Simulation summary

VB₃ (space group R3̄m), (112̄0) surface plane, slab thickness = 4.4 Å; LDA; work function φ 5.02 eV
Al₅P₂AsSb₂ (space group Imm2), (1 0 0) surface plane, slab thickness = 6.1 Å; PBEsol (remark: doubtful); work function φ 5.15 eV
Ta₂Al₃ (space group Fdd2), (1 0 0) surface plane, slab thickness = 4.6 Å; r²SCAN+SOC; work function φ 4.56 eV
V₂TaNb₂C₅ (space group C2/m), (1 1 0) surface plane, slab thickness = 11.6 Å; HSE06; work function φ 4.20 eV